Computed values

## VNi6Si [P4/mmm]
PBEsol results
K_0: 239 GPa

## AgRu₅MoW [No. 38]
PET-MAD-S 1.6 (machine-learned potential) results
K_0: 249 GPa

## Cd4HgS4Te [Cm]
SevenNet-0+D3(BJ) (machine-learned potential) results
K_0: 54 GPa

## Cr₂TaTiC₄ [No. 166]
PET-OMat-S (machine-learned potential) results
K_0: 244 GPa

## InFe₄Ti [No. 216]
r2SCAN results
remark: doubtful
K_0: 122 GPa

## AlCu₂Au [No. 123]
EAM (force field) results
K_0: 113 GPa

## NiCo₅Ir₄ [No. 123]
SevenNet-0 (machine-learned potential) results
K_0: 226 GPa

## Ti3Co3GeSi2 [P-6]
SevenNet-0 (machine-learned potential) results
K_0: 167 GPa

## AuIrS₄ [No. 10]
PET-MAD-S 1.6 (machine-learned potential) results
K_0: 63 GPa

## PbPdMgLi [No. 216]
HSE06 results
K_0: 67 GPa

## SnCoTi [No. 189]
PET-OMat-S (machine-learned potential) results
K_0: 142 GPa

## Pd₂TiZrSi₂ [No. 115]
r2SCAN results
K_0: 153 GPa

## Cu₃NiCo [No. 44]
EAM (force field) results
K_0: 132 GPa

## PbCdSnS3 [P3m1]
PET-OMAD-S (machine-learned potential) results
K_0: 63 GPa

## Sn₅Ge₆C [No. 6]
PET-OMAD-S (machine-learned potential) results
K_0: 56 GPa

## MgRb₂H₄ [No. 139]
HSE06 results
K_0: 20 GPa